First-principles data

At the ωB97M-V/C-PCM//B3LYP-D4 level, H₂SO₄ attack on a Si(OSiH₃)(OH)₂-OSiH₃ cluster representing SiO₂ with Si–O bond rupture in aqueous medium (explicit solvation by 3 extra waters, 1 molar etchant in preassociated form, associative channel) (remark: this method missed its lab check; the change with temperature is unreliable) shows a log10 of the per-bond transition state theory rate in s⁻¹ at 80 °C with 1 M preformed etchant complex of 0.1 and a log10 of the per-bond transition state theory rate in s⁻¹ at 160 °C with 1 M preformed etchant complex of 0.3. According to LC-ωPBE-D3(BJ)/SMD//B3LYP-D4, aqueous Ge-H bond hydrolysis in GeH(GeH₃)₂-H (a Ge model cluster) (direct mechanism in pure water, no adduct, 4 extra explicit H2O) (remark: this method missed its lab check; the change with temperature is unreliable; ωB97M-V's barriers for Ge and SiGe are far above those from measured etch rates) has a per-bond log10 TST rate (rate in s⁻¹) in water alone at T = 80 °C of -16.8 and a per-bond log10 TST rate (rate in s⁻¹) in water alone at T = 160 °C of -13.2. At the PBE0-D3(BJ)/SMD//B3LYP-D4 level, the aqueous cleavage of the Si-O bond of Si(OH)2(O⁻)-OSiH3 (a cluster model of SiO2 in an alkali) by acid hydrolysis with H3O⁺ (with 3 extra explicit water molecules and 1 M etchant, via an associative route) (remark: this method missed its lab check; the change with temperature is unreliable) shows a lg(k/s⁻¹) per bond from Eyring theory at 80 °C and c(etchant) = 1 mol/L of 1.7 and a lg(k/s⁻¹) per bond from Eyring theory at 160 °C and c(etchant) = 1 mol/L of 3.4. At the PBE0-D3(BJ)/SMD//B3LYP-D4 level, F⁻-induced Si–C bond rupture in SiF₃-CH₂SiH₃ (a molecular model of SiC or SiCO) in aqueous media (with 3 extra explicit water molecules and 1 M etchant, via an associative route) (remark: this method missed its lab check; the change with temperature is unreliable) shows a lg(k/s⁻¹) per bond from Eyring theory at 80 °C and c(etchant) = 1 mol/L of -5.5. At the DLPNO-CCSD(T)/CBS//B3LYP-D4 plus ωB97M-V/SMD solvation level, the aqueous cleavage of the In-N bond of [In(OH)3-NH2]⁻ (a cluster model of InN in an alkali) by F⁻ (3 additional explicit waters, etchant concentration 1 mol/L, via initial coordination of the entering group to the metal) (remark: this method missed its lab check; the change with temperature is unreliable; continuum solvation is poor at so high a charge; the metal has fewer neighbors than in many solids, so may react far more easily than its film; the metal may hold too few waters; ωB97M-V's barriers on metals are below measured ones) shows a lg(k/s⁻¹) per bond from Eyring theory at 80 °C and c(etchant) = 1 mol/L of 9.0. According to ωB97M-V/C-PCM//B3LYP-D4, the aqueous cleavage of the Si-O bond of Si(OH)3-OAs(OH)2 (a cluster model of arsenic-doped oxide) by water (helped by H3PO4) (with 3 extra explicit water molecules and 1 M etchant, via an associative route) (remark: this method missed its lab check; the change with temperature is unreliable) has a lg(k/s⁻¹) per bond from Eyring theory at 80 °C and c(etchant) = 1 mol/L of -1.1 and a lg(k/s⁻¹) per bond from Eyring theory at 160 °C and c(etchant) = 1 mol/L of -0.5. At the r2SCAN-D4/SMD//B3LYP-D4 level, the aqueous cleavage of the Ge-O bond of GeF3-OGe(OH)3 (a cluster model of GeO2) by HF (3 further explicit waters, etchant at 1 mol/L, associative path) (remark: this method missed its lab check; the change with temperature is unreliable) shows a lg(k/s⁻¹) per bond from Eyring theory at 80 °C and c(etchant) = 1 mol/L of 8.3. According to ωB97M-V/C-PCM//B3LYP-D4, H₂SO₄ attack on a Si(OSiH₃)₂(OH)-OSiH₃ cluster representing SiO₂ with Si–O bond rupture in aqueous medium (explicit solvation by 3 extra waters, 1 molar etchant in preassociated form, associative channel) (remark: this method missed its lab check; the change with temperature is unreliable) has a log10 of the per-bond transition state theory rate in s⁻¹ at 80 °C with 1 M preformed etchant complex of 1.0 and a log10 of the per-bond transition state theory rate in s⁻¹ at 160 °C with 1 M preformed etchant complex of 1.2. According to ωB97M-V/C-PCM//B3LYP-D4, Si–O cleavage by HF at SiF₂-O in the SiF₂O(SiH₂O) ring (strained-SiO₂ cluster model, aqueous) (with 3 extra explicit water molecules and 1 M etchant, via an associative route) (remark: this method missed its lab check; the change with temperature is unreliable; rough, as its top isn't a saddle) has a lg(k/s⁻¹) per bond from Eyring theory at 80 °C and c(etchant) = 1 mol/L of 6.4. At the LC-ωPBE-D3(BJ)/SMD//B3LYP-D4 level, Si–H oxidation in Si(SiH₃)F₂–H (Si cluster model) by CH3CO3H(aq) (reactants plus 3 explicit H2O, etchant conc. 1 M, multistep oxidative route) (remark: this method missed its lab check; the change with temperature is unreliable) shows a lg(k/s⁻¹) per bond from Eyring theory at 80 °C and c(etchant) = 1 mol/L of -2.4. At the LC-ωPBE-D3(BJ)/SMD//B3LYP-D4 level, the silicon nitride wet-etch step in which aqueous HF with HCl breaks the Si-N bond of the model cluster Si(OH)₃-NHSiH₃ (explicit solvation by 3 extra waters, 1 molar etchant in preassociated form, associative channel) (remark: this method missed its lab check; the change with temperature is unreliable; ωB97M-V's Si-N barriers are far below those from measured etch rates) shows a log10 of the per-bond transition state theory rate in s⁻¹ at 80 °C with 1 M preformed etchant complex of 7.3. At the PBE0-D3(BJ)/SMD//B3LYP-D4 level, the aqueous cleavage of the Si-Si bond of SiHF2-SiH3 (a cluster model of silicon) by OH⁻ (3 further explicit waters, etchant at 1 mol/L, associative path) (remark: this method missed its lab check; the change with temperature is unreliable) shows a lg(k/s⁻¹) per bond from Eyring theory at 80 °C and c(etchant) = 1 mol/L of 6.1.